DFT results

Ru(0001) + (2×2)-O_hcp at θ = 1/4, reaction Hf(NMe2)4 → Hf(NMe2)3* + NMe2* (Hf(NMe2)4 = tetrakis(dimethylamido)hafnium), supercell area 1.01 nm², p$_{gas}$ = 10 Pa | transition-state theory on rev-vdW-DF2//r2SCAN+rVV10 (remark: this method missed its lab check on sticking probabilities; crowded by its periodic images; the product can fall back, so it assumes a further step that takes 1 s; the saddle may be that of another motion) | log10 of net reaction events per site per second at 150 °C, disregarding competing reactions -0.9 | log10 of net reaction events per site per second at 250 °C, disregarding competing reactions -0.5 | log10 of net reaction events per site per second at 350 °C, disregarding competing reactions -0.4 | log10 of net reaction events per site per second at 450 °C, disregarding competing reactions -2.4
gas-phase dissociative electron attachment e⁻ + YEtCl2 → YEtCl + Cl⁻ | CCSD(T)//ωB97X-D3(BJ) (remark: not checked against measurements) | thermodynamic threshold (T = 0 K) 2.02 eV
interstitial H in amorphous Ga-Zn oxide (Ga:Zn = 1:1), 162-atom sample no. 1, Fermi level at the conduction band minimum, against ½H2 | HSE06 (relaxed in HSE06) (remark: a learned potential made the glass; not checked against measurements; includes a lasting rearrangement of the glass) | E$_{form}$ at the most stable site (OH beside 2 trapped e⁻, q = -1) -0.06 eV
amorphous oxide of Ga and Zn in the atomic ratio 2:1, Zn atom (bonded to 4 O at 1.87 to 2.08 Å), defect-free, melt-quenched sample 2 | DFT-r2SCAN (remark: such values missed their lab check; a learned potential made the glass) | ⁶⁷Zn quadrupolar coupling constant C_Q 25.5 MHz | electric-field-gradient (EFG) asymmetry η 0.22
gas-phase reaction Ta(NMe2)2 → Ta(NMe2) + NMe2 | PBE0-D3(BJ) | initial-state Ta-N bond length for the ligand that is lost 1.929 Å | Wiberg-Mayer bond order to the leaving group (total) 1.17 | relaxed stretching force constant of the bond being broken 393 N/m | Bader fragment charge of the leaving ligand before dissociation -0.54 e | D$_e$ to unrelaxed fragments 407 kJ mol⁻¹
IrAl in No. 221, unsupported nanowire of diameter 1.47 nm with its axis along [100], made, 38 atoms per unit cell, composition Al$_{19}$Ir$_{19}$ | PBEsol + non-self-consistent spin-orbit coupling on rescaled r2SCAN geometries | DOS at E$_F$ 0.377 states/(eV atom)
amorphous SiO$_2$ with a methylated surface, used as a model of SiOCH, having 2.8 Si-CH$_3$ and 1.4 OH per square nanometer, bis(ethylbenzene)molybdenum adsorbed, slab cell with a surface area of 1.45 nm² | transition-state theory on r2SCAN+rVV10 (remark: not checked against measurements; one patch of a glass that a learned potential made; the slab may have a lower form) | Arrhenius activation energy of molecular desorption at 250 °C 0.77 eV | log10 of the pre-exponential factor for molecular desorption in s⁻¹ at 250 °C 18.3 | log10 of the molecular desorption rate constant in s⁻¹ at 150 °C 9.1 | log10 of the molecular desorption rate constant in s⁻¹ at 250 °C 10.9 | log10 of the molecular desorption rate constant in s⁻¹ at 350 °C 12.1 | log10 of the molecular desorption rate constant in s⁻¹ at 450 °C 12.9
ZnEt2 adsorbed on Ge(100)-(2×1), with one H on each dimer atom, coverage 0.78 per nm², intact | ωB97M-V//r2SCAN+rVV10 (remark: not checked against measurements; at best metastable, as a reacted form is lower in r2SCAN+rVV10) | adsorption energy E$_{ads}$ (negative = exothermic) -0.61 eV
Si2N2O in Cmc21, O on N's site next to a vacancy of Si, charge +1 | DFT-r2SCAN | Bader charge of one N atom 2.8 Å from the defect center -2.28 e | Bader charge of one Si atom 2.8 Å from the defect center 3.15 e | ⟨q$_{Bader}$⟩ over 2 Si atoms at 3.1 Å from the defect centre 3.13 e | Bader charge of one O atom 3.2 Å from the defect center -1.62 e | Bader charge of one Si atom 3.3 Å from the defect center 3.12 e | Bader charge of one N atom 3.3 Å from the defect center -2.28 e
N_O defect in a-In-Ga-Zn-O with a cation ratio of In:Ga:Zn = 3:1:2, on the oxygen site formerly bound to zinc at 1.93 and 2.22 Å and to indium at 2.17 and 2.26 Å | HISS (remark: a learned potential made the glass; not checked against measurements, and a related check on crystals missed; one site in one model) | (1+/1−) CTL below the CBM 0.81 eV | (1+/1−) CTL above the VBM 2.06 eV
a C dangling bond (backed by three Si) with added H near the interface of SiO2 on the polar faces of 4H-SiC, 0.9 Å into the 4H-SiC from interface 2, the C face, (000-1), of 4H-SiC against SiO2 | DFT-r2SCAN (remark: one site in one model; a lower structure may be missing; the same calculation in HSE06 missed its lab check) | binding energy (positive if bound) relative to interstitial H 7.0 Å into the 4H-SiC (Fermi level at the VBM of 4H-SiC) 3.03 eV | binding energy (positive if bound) relative to interstitial H 7.0 Å into the 4H-SiC (Fermi level at mid-gap of 4H-SiC) 4.33 eV | binding energy (positive if bound) relative to interstitial H 7.0 Å into the 4H-SiC (Fermi level at the CBM of 4H-SiC) 2.09 eV
SiHBr$_3$(ads) → SiHBr$_2$(ads) + Br(ads) on Si-terminated TaSi$_2$(10-12) | harmonic transition-state theory on RPBE//rev-vdW-DF2 (remark: a lower path, on which other bonds change too, may exist; the reactant is unbound in this method, so this means little) | log10(k$_f$/s⁻¹) at 200 °C 8.1 | log10(k$_f$/s⁻¹) at 300 °C 8.8 | log10(k$_f$/s⁻¹) at 400 °C 9.4
an N vacancy near the interface of Si3N4 on the polar faces of GaN, 3.9 Å into the GaN from interface 1, the Ga face, (0001), of GaN against Si3N4, total charge +2, reaction: H in the N vacancy → the vacancy + H on a nearby anion | DFT-HSE06 (remark: one path at one site in one model; the products have a lower arrangement; not checked against measurements) | reaction energy 1.16 eV
yttrium and vanadium co-doped ZrO$_2$, monoclinic P21/c polymorph, 3.12% and 3.12% of cation sites respectively, σ = 0, single SQS configuration, Zr$_{30}$YVO$_{64}$ | DFT-PBEsol | mean static dielectric constant at fixed strain 22.1 | ε$_{min}$^S (static, smallest principal value) 17.6 | intermediate principal clamped static permittivity ε^S 23.2 | highest principal component of the static clamped-strain permittivity 25.6
isolated Ag adatom on TiN(111) with O adsorbed at full coverage on the would-be N sites of the next layer | transition-state theory on r2SCAN+rVV10 (remark: this method missed its lab check on barriers; an idealized termination) | adatom hop rate per path along the easy diffusion direction at 25 °C 5e+10 s⁻¹
hexagonal cadmium(II) sulfide, B$_{i}$ defect | DD-RSH-CAM (remark: a lower state may be missing; this method missed its lab check) | maximum stable charge state, q$_{max}$ 3 e | lowest value of q among the stable charge states 0.00 e
amorphous indium gallium zinc oxide with an atomic ratio of In:Ga:Zn = 1:2:1, Zn atom (bonded to 4 O at 1.85 to 2.05 Å), defect-free, melt-quenched sample 4 | r2SCAN with semicore states (remark: such values missed their lab check; a learned potential made the glass; the sign means little, as η is near 1) | ⁶⁷Zn quadrupolar coupling constant C_Q 23.1 MHz
free-standing (11-20) film of 3 cation layers cut from hexagonal (P-3m1) La2O3, indexed with a = 3.9 Å, b = 3.9 Å, c = 6.1 Å, no adsorbates | r2SCAN+rVV10 (remark: not checked against measurements; the k-mesh can miss a band edge) | electron affinity (EA) based on the bulk conduction band edge, averaged over the top and bottom surfaces 0.24 eV
holes self-trapped as a peroxide in the +2 charge state in amorphous gallium zinc oxide (Ga:Zn atomic ratio 1:2), on atoms up to a few Å from a valence-band-edge O atom initially bound to Ga at 1.82 Å and to Zn at 1.90 and 1.92 Å | DFT-r2SCAN (remark: a learned potential made the glass; not checked against measurements, and a related check on crystals missed; one site in one model; the holes would rather be in the valence band) | (2+/0) CTL below the CBM 1.67 eV | (2+/0) CTL above the VBM -0.11 eV
a-InGaZnO$_4$ cooled at a rate of 270 × 10¹² K/s, H atom (neighbours Zn at 1.68 Å (which has 4 O), Zn at 1.70 Å (4 O); nearest O at 2.40 and 2.42 Å) at interstitial H (charge 0; as H on metal; nearest metals Zn at 1.7 Å, Zn at 1.7 Å, Zn at 2.6 Å, Zn at 2.7 Å and Zn at 3.0 Å) | LAK on r2SCAN geometries (remark: a learned potential made the glass; this form is never the stable one in HSE06) | s-orbital spin population in the atom's PAW sphere 0.133 electrons
monoclinic hafnium dioxide, W$_{Hf}$ defect, total magnetic moment 2 μB for q = -2 and 1 μB for q = -3, metastable configuration at q = -3 | DD-r2SCAN (remark: one charge is never the lowest (negative U); the same atoms are lower as another defect; the host also self-traps holes; such values missed their lab check) | vertical photoluminescence energy for hole capture at charge -3 5.19 eV
polar Pca2₁ phase of ZrO$_2$ with 6.25 cat.% Ga and compensating vacancies on 1.56% of O sites, film orientation (001), biaxial strain 0%, alloy model: one Zr$_{30}$Ga$_2$O$_{63}$ SQS, domain state: single, tensor axes: 1 = long axis, 3 = P direction from the fluorite reference | r2SCAN+rVV10 (remark: not checked against measurements) | piezoelectric modulus e$_{33}$ -1.28 C/m² | piezoelectric modulus e$_{31}$ -1.23 C/m² | piezoelectric modulus e$_{32}$ -1.96 C/m² | piezoelectric modulus e$_{15}$ -0.18 C/m² | piezoelectric modulus e$_{24}$ 0.99 C/m²
process WCl$_4$(NH$_2$)(g) + e⁻ → WCl$_3$(NH$_2$)(g) + Cl⁺(g) + 2e⁻ | PBE0-D3(BJ)//ωB97X-D3(BJ) (remark: not checked against measurements) | thermodynamic threshold (T = 0 K) 16.35 eV
gaseous La(SMe)3, name: tris(methanethiolato)lanthanum | B2GP-PLYP-D3(BJ)//ωB97X-D3(BJ) (remark: not checked against measurements) | first vertical ionization energy 8.57 eV | adiabatic ionisation potential (AIP) 7.62 eV | electron affinity at the fixed neutral geometry 0.87 eV | adiabatic electron affinity (AEA) 0.96 eV | VDE (anion) 1.01 eV